formula, symmetry, system, method, remark, result
In7GeN6As2, Pmm2, far pair, hybrid DFT (HSE06), -, D(E) averaged from about 0.4 eV below to about 0.4 eV above EF 0.096 states/eV per atom
Cu6Zn, R-3, -, DFT (LDA), -, D(E) averaged from about 0.4 eV below to about 0.4 eV above EF 0.291 states/eV per atom
Ti6ZnBi, Pm-3, -, r2SCAN+SOC, -, D(E) averaged from about 0.4 eV below to about 0.4 eV above EF 1.310 states/eV per atom
RuIr3, I4/mmm, "substitutional Co impurity at the Ir site (Co_{Ir}) (site 2 of 2), 1 in 24", rVV10, -, D(E) averaged from about 0.4 eV below to about 0.4 eV above EF 0.934 states/eV per atom; spin polarization near the Fermi level -0.77 %; total spin magnetic moment of the cell 1.478 Bohr magnetons; highest spin magnetic moment among all atomic sites 1.056 Bohr magnetons
1T-TaS2, P-3m1, "Ga substituting for Ta, 1 in 9", optB88-vdW, -, D(E) averaged from about 0.4 eV below to about 0.4 eV above EF 0.421 states/eV per atom
Nb2Pd9Zn, P4/mmm, "neutral Pd vacancy (site 2 of 4), 24-atom cell", r2SCAN+D3(BJ), "doubtful: the average over energy may be far from the value at the Fermi level itself, and can even change the other way", D(E) averaged from about 0.4 eV below to about 0.4 eV above EF 0.469 states/eV per atom
TlAuSe, C2/m, "Bi substituting for Se, 1 in 12", hybrid DFT (HSE06), -, D(E) averaged from about 0.4 eV below to about 0.4 eV above EF 0.090 states/eV per atom
Fe2Co3Sb4, Cm, -, SOGGA, -, D(E) averaged from about 0.4 eV below to about 0.4 eV above EF 0.753 states/eV per atom; spin polarization near the Fermi level -19.79 %; highest spin magnetic moment among all atomic sites 2.450 Bohr magnetons
Y5Ir2, P-1, "substitutional Ru impurity at the Ir site (Ru_{Ir}), 1 in 8", DFT (r2SCAN), -, D(E) averaged from about 0.4 eV below to about 0.4 eV above EF 0.919 states/eV per atom
YMn4Si2, Cmmm, "neutral Si antisite on the Mn site (Si_{Mn}) (6-fold site), 28-atom cell", DFT (r2SCAN), "doubtful: the cells may be in different spin or electronic states, so their differences needn't come from the stated change", D(E) averaged from about 0.4 eV below to about 0.4 eV above EF 0.575 states/eV per atom; total spin magnetic moment of the cell 10.16 Bohr magnetons
PdZn3, I4/mmm, "neutral Zn antisite on the Pd site (Zn_{Pd}), 36-atom cell", hybrid DFT (HSE06), -, D(E) averaged from about 0.4 eV below to about 0.4 eV above EF 0.165 states/eV per atom
A15 Nb3Rh, -, -, N12, -, D(E) averaged from about 0.4 eV below to about 0.4 eV above EF 0.939 states/eV per atom
Ta3Sn, Pm-3n, -, HSEsol, -, D(E) averaged from about 0.4 eV below to about 0.4 eV above EF 0.752 states/eV per atom
rock-salt HfN, Fm-3m, "Cd substituting for Hf, 6.25% Cd", hybrid DFT (HSE06), -, D(E) averaged from about 0.4 eV below to about 0.4 eV above EF 0.242 states/eV per atom
ScZrPd4Ga2, P-6m2, "substitutional Ag impurity at the Pd site (Ag_{Pd}) (next to 3 Ga, 4 Pd, 3 Sc and 1 Zr), 1 in 16", DFT (PBEsol), -, D(E) averaged from about 0.4 eV below to about 0.4 eV above EF 0.556 states/eV per atom
BaRh3Ge2, P6/mmm, "substitutional Y impurity at the Ba site (Y_{Ba}), 1 in 6", hybrid DFT (HSE06), -, D(E) averaged from about 0.4 eV below to about 0.4 eV above EF 0.266 states/eV per atom
Nb3AsSe3, P63/m, -, DFT (r2SCAN), -, D(E) averaged from about 0.4 eV below to about 0.4 eV above EF 0.435 states/eV per atom
Ti3Pt2PdZn2Al, Amm2, "substitutional Mn impurity at the Ti site (Mn_{Ti}) (site 1 of 2), 16.7% Mn", hybrid DFT (HSE06), "doubtful: the cells may be in different spin or electronic states, so their differences needn't come from the stated change", D(E) averaged from about 0.4 eV below to about 0.4 eV above EF 0.348 states/eV per atom
Ca3Rh8In, R3m, "substitutional Pt impurity at the Rh site (Pt_{Rh}) (site 2 of 4), 1 in 32", DFT (r2SCAN), -, D(E) averaged from about 0.4 eV below to about 0.4 eV above EF 0.915 states/eV per atom
Sc2Zn3Si, Fmmm, "neutral vacant Sc site (Va_{Sc}) (next to 2 Sc, 2 Si and 10 Zn), 36-atom cell", DFT (LDA), -, D(E) averaged from about 0.4 eV below to about 0.4 eV above EF 0.544 states/eV per atom
WTlOBr4, C2/m, -, rVV10, -, D(E) averaged from about 0.4 eV below to about 0.4 eV above EF 0.591 states/eV per atom
ScPt7, Fm-3m, -, hybrid DFT (HSE06), -, D(E) averaged from about 0.4 eV below to about 0.4 eV above EF 0.738 states/eV per atom
Fe6MnCo2, R-3, -, vdW-DF2, -, D(E) averaged from about 0.4 eV below to about 0.4 eV above EF 0.888 states/eV per atom; spin polarization near the Fermi level 16.63 %; highest spin magnetic moment among all atomic sites 2.344 Bohr magnetons
TiTa5Al2C4, P3m1, "Ga substituting for Al (next to 6 Al and 6 Ta), 1 in 8", r2SCAN+rVV10, -, D(E) averaged from about 0.4 eV below to about 0.4 eV above EF 0.269 states/eV per atom
Ca2MnNi3As4, C222, -, DFT (PBEsol), -, D(E) averaged from about 0.4 eV below to about 0.4 eV above EF 0.512 states/eV per atom; spin polarization near the Fermi level 3.71 %; highest spin magnetic moment among all atomic sites 3.173 Bohr magnetons
HfZrAu2, P4mm, "neutral Au vacancy (next to 8 Au, 4 Hf and 2 Zr), 32-atom cell", r2SCAN+rVV10, -, D(E) averaged from about 0.4 eV below to about 0.4 eV above EF 0.511 states/eV per atom
NbVRh2In, I4mm, -, DFT (r2SCAN), "doubtful: the average over energy may be far from the value at the Fermi level itself, and can even change the other way", D(E) averaged from about 0.4 eV below to about 0.4 eV above EF 0.744 states/eV per atom
Y2Pt3CuGe4, C222, "substitutional Ir impurity at the Pt site (Ir_{Pt}) (4-fold site), 1 in 9", DFT (LDA), -, D(E) averaged from about 0.4 eV below to about 0.4 eV above EF 0.458 states/eV per atom
BaCaCuO3, P-1, "substitutional K impurity at the Ba site (K_{Ba}), 1 in 6", DFT (r2SCAN), -, D(E) averaged from about 0.4 eV below to about 0.4 eV above EF 0.103 states/eV per atom
MgZr3Ir2NiAl2, Amm2, -, HISS, -, D(E) averaged from about 0.4 eV below to about 0.4 eV above EF 0.502 states/eV per atom
Ru3Al2B2, Cmmm, "substitutional Ga impurity at the Al site (Ga_{Al}), 1 in 10", DFT (r2SCAN), -, D(E) averaged from about 0.4 eV below to about 0.4 eV above EF 0.390 states/eV per atom
Bi2O2Te (bismuth oxytelluride), I4/mmm, "substitutional Y impurity at the Bi site (Y_{Bi}), 1 in 10", hybrid DFT (HSE06), -, D(E) averaged from about 0.4 eV below to about 0.4 eV above EF 0.012 states/eV per atom